Task: estimate the PBE result for TlSr2I5 (Cc).
Answer: formation energy -1.44 eV per atom

Task: estimate the DD-r2SCANH with spin-orbit coupling result for orthorhombic Pb4GaCs3 (Cmc2_1).
Answer: E_g^dir − E_g (DD-r2SCANH) 0.00 eV

Q: What does r2SCAN give for cubic Ni4YCa (F-43m)?
A: The theoretical density is 6.71 g cm⁻³, the formation energy with respect to competing phases is 22 meV/atom, the cohesion energy is 4.38 eV per atom and the DOS at the Fermi level is 0.96 per eV per atom.

In experiments on Ag3Sb (dyscrasite), the density is 9.74 g/cm³.
Q: What does r2SCAN give for tetragonal Ag3Sb (I4_1/amd)?
A: The theoretical density is 9.24 g cm⁻³, the formation energy with respect to competing phases is 57 meV/atom, the cohesion energy is 2.73 eV per atom and the DOS at the Fermi level is 0.33 per eV per atom.

Q: What does PBE give for rhombohedral TlBO3 (R-3c)?
A: The V/N is 12.0 Å3/atom.

Task: estimate the r2SCAN+rVV10 result for monoclinic Mn2CoLi4N3 (C2).
Answer: theoretical density 3.30 g cm⁻³, formation energy with respect to competing phases 195 meV/atom and cohesion energy 3.69 eV per atom

Task: estimate the G₀W₀@r2SCAN result for CsKS (P4/nmm).
Answer: theoretical difference between the direct and fundamental G0W0 band gaps without excitonic effects 0.00 eV

Task: estimate the r2SCAN+rVV10 result for monoclinic Al2Mg2Se5 (P2_1).
Answer: theoretical density 3.64 g cm⁻³, formation energy with respect to competing phases 16 meV/atom and cohesion energy 3.94 eV per atom

Q: What does r2SCAN give for orthorhombic TiRb2O3 (Cmcm) (spin polarisation off)?
A: The formation energy is -2.60 eV per atom.

Q: What does r2SCAN give for trigonal ZnScLiP2 (P3m1)?
A: The K_0 is 84 GPa.

Task: estimate the r2SCAN result for SrCoSi (P4/nmm).
Answer: theoretical density 4.23 g cm⁻³, formation energy with respect to competing phases -16 meV/atom, cohesion energy 4.15 eV per atom and DOS at the Fermi level 0.48 per eV per atom

Task: estimate the r2SCAN result for AgTiF6 (P-1).
Answer: reaction energy for F2 evolution 2.83 eV per molecule and first-step weight loss due to F2 release 7.0 %

Task: estimate the r2SCAN result for triclinic Ga2NiSe4 (P1).
Answer: formation energy -0.57 eV per atom

Task: estimate the r2SCAN result for double perovskite OsCrCa2O6.
Answer: largest atom-resolved magnetic moment 2.23 Bohr magnetons, magnetization 0.00 T and energy gain of the FM state over the most stable alternative spin configuration -177 meV per magnetic atom

Task: estimate the an independent-particle absorption spectrum (r2SCAN, shifted to HSE06's gap) result for LuUO4 (P4/mbm) (gap: HSE06, wavelength: 589, thickness: 500).
Answer: V_d 16.5

Q: What does r2SCAN give for monoclinic K2C2O5 (C2)?
A: The V/N is 15.5 Å3/atom.

Task: estimate the r2SCAN result for tetragonal Mn2FrAs2 (I4/mmm).
Answer: theoretical bandgap 0.00 eV

Q: What does r2SCAN give for tetragonal Pt7Ir2Hf3 (P4/mmm)?
A: The magnetic moment is 0.00 μB/atom.

Q: What does r2SCAN give for InNb2Mo2O6 (P4/mbm)?
A: The formation energy is -2.00 eV per atom.

Task: estimate the r2SCAN result for NaLu3Ni2Ge6 (P6/mmm).
Answer: magnetic moment 0.00 μB/atom

In the lab, ZrCl3 (phase not stated) shows a density of 3 g/cm³ (291 K).
Task: estimate the r2SCAN+rVV10 result for ZrCl3 (R-3c).
Answer: theoretical density 3.30 g cm⁻³, formation energy with respect to competing phases 110 meV/atom, cohesion energy 4.48 eV per atom and DOS at the Fermi level 0.27 per eV per atom

Task: estimate the PBE result for rhombohedral FeCr3Hf2 (R-3m) (spin polarisation off).
Answer: K_0 195 GPa

Task: estimate the HSEsol result for tetragonal CdTl2GeSe4 (I-42m).
Answer: magnetic moment 0.00 μB/atom

Q: What does r2SCAN give for monoclinic Ca5Li2B2N6 (P2/m)?
A: The V/N is 13.5 Å3/atom.